{"compound": "Bi3Ga4Sb", "space_group": "I4mm, #107", "method": "MS-B86bl", "formation energy per atom [eV per atom]": 0.05}
{"compound": "GeSe3", "space_group": "P21/m, #11", "method": "r2SCAN+rVV10", "formation energy per atom [eV per atom]": -0.05}